{"compound": "Au1 Ba2 Sb1", "space_group": "Fm-3m", "system": "electrons as charge carriers", "method": "r2SCAN + spin-orbit coupling", "remark": "The undoped crystal's own electrons and holes change the coefficient by 10 μV/K or more up to 10¹⁹ per cm³ at 900 K, and the second set's often at heavier doping and lower temperature too. Those values hang on the gap, and on giving electrons and holes the same relaxation time. r2SCAN usually makes a gap too narrow. HSE06 gives these bands a gap of 0.90 eV", "highest power factor over relaxation time (300 K) [×10¹⁰ W/(m K² s)]": 20, "highest power factor over relaxation time (600 K) [×10¹⁰ W/(m K² s)]": 56, "highest power factor over relaxation time (900 K) [×10¹⁰ W/(m K² s)]": 84}